DFT results

## (101̄1)-oriented hexagonal Ni₆VGe₆ surface in P6/mmm, 11.3 Å slab
r²SCAN+rVV10 results
work function Φ: 4.91 eV

## (010)-oriented orthorhombic RhScGe surface in Pnma, 6.2 Å slab
PET-OMat-S (machine-learned potential) results
γ_surf: 1.56 J m⁻²

## Cs2MgCdP2 in P-4m2, neutral Cs interstitial, 24-atom cell, from the pure elements
PBEsol+D3(BJ) results
remark: doubtful: it includes the strain energy of another functional's geometry
defect formation enthalpy ΔH_f: 2.40 eV

## (010)-oriented triclinic GaAuTe₃ surface in P1̄, 6.4 Å slab
BLYP results
ionisation energy: 4.13 eV

## (101̄0)-oriented trigonal Cs₃Cl₂Br surface in P3̄m1, 12.8 Å slab
HISS results
ionisation energy: 6.46 eV

## tetragonal FeNaCs₂Br₆ in I4/mmm, Ba atom occupying a Cs lattice site, 1 of 6 replaced
r²SCAN50 results
remark: not the ground state
total spin magnetic moment of the cell: 14 Bohr magnetons
max. atomic spin moment m_s: 4.273 Bohr magnetons

## orthorhombic Zn₆SSe₅ in Pmm2, Cd atom occupying a Zn lattice site (site 3 of 4), 1 of 24 replaced
MACE-MPA-0 (machine-learned potential) results
substitution energy: 0.35 eV

## (100)-oriented monoclinic Au₂Pd₆Zr surface in C2/m, 16.8 Å slab
DFT (r2SCAN) results
γ_surf: 1.61 J m⁻²

## (100)-oriented monoclinic AlIn₂As₃ surface in C2, 6.3 Å slab
BLYP results
calculated direct gap E_g,dir: 0.581 eV

## monoclinic Eu₂SO₆ in C2/c
DFT-PBEsol results
average DOS within approximately ±0.4 eV of the Fermi level: 1.359 states/eV per atom
DOS spin polarization near E_F: 100 %
max. atomic spin moment m_s: 6.080 Bohr magnetons

## wurtz-stannite SnCdAg₂S₄
PET-OMAD-S (machine-learned potential) results
atomic volume: 23.8 Å3/atom

## La2Ni in C2/m, neutral O interstitial, 30-atom cell, La-rich
hybrid DFT (HSE06) results
remark: doubtful: it includes the strain energy of another functional's geometry
defect formation enthalpy ΔH_f: -3.36 eV

## Mn2Fe2Co in R-3m
vdW-DF3-opt1 results
calculated E_g: 0.00 eV

## orthorhombic Ga₈AgMg₂ in Cmmm, Al atom occupying a Ga lattice site (site 3 of 3), 1 of 24 replaced
DFT (r2SCAN) results
a: 5.769 Å
lattice constant b: 5.787 Å
unit cell dimension c: 12.00 Å
mean dopant-site bond length (CN = 10): 2.855 Å
change in average atomic volume: -0.232 %

## monoclinic Zn₃BeSeTe₃ in Cm
DFT (r2SCAN) results
bulk modulus B_0: 55 GPa

## orthorhombic AlGa₂Sr in Pnma, Sn atom occupying an Al lattice site, 1 of 8 replaced
DFT (r2SCAN) results
a: 7.585 Å
lattice constant b: 4.225 Å
unit cell dimension c: 11.52 Å
mean dopant-site bond length (CN = 5): 2.792 Å
change in average atomic volume: 1.114 %

## orthorhombic GaRhY in Pnma
SG4 results
remark: doubtful: it includes the strain energy of another functional's geometry
formation enthalpy: -0.88 eV/atom

## (100)-oriented orthorhombic PdSr₃Ba₂ surface in Immm, 4.4 Å slab
DFT (r2SCAN) results
calculated E_g: 0.00 eV

## Hf3Ti5C2N4 in P1
DFT (r2SCAN) results
Ti–neighbour distance averaged over the 4 closest atoms: 2.146 Å

## InAgSe₂, thin film exposing the (112̄0) face, roughly 9 angstroms thick, using the ordered phase's crystallographic axes, outermost selenium atoms replaced by sulfur
hybrid DFT (HSE06) results
calculated E_g: 1.48 eV

## tetragonal NiSrSi₃ in I4mm
DFT (LDA) results
average DOS within approximately ±0.2 eV of the Fermi level: 0.317 states/eV per atom

## MgCdSSe in Pm, (010) surface, 10.4 Å film
DFT (r2SCAN) results
calculated direct gap E_g,dir: 2.644 eV

## (100)-oriented double perovskite CuIrSr₂O₆ surface, 5.3 Å slab
DFT (LDA) results
remark: not the ground state
average DOS within approximately ±0.2 eV of the Fermi level: 0.506 states/eV per atom
max. atomic spin moment m_s: 0.000 Bohr magnetons

## FeAg2CuO4 in P2/m
DFT-PBEsol results
remark: doubtful: the moment doesn't fit the electron count, so bands are partly filled on this k-mesh
average DOS within approximately ±0.4 eV of the Fermi level: 0.480 states/eV per atom
DOS spin polarization near E_F: -44.47 %
max. atomic spin moment m_s: 1.417 Bohr magnetons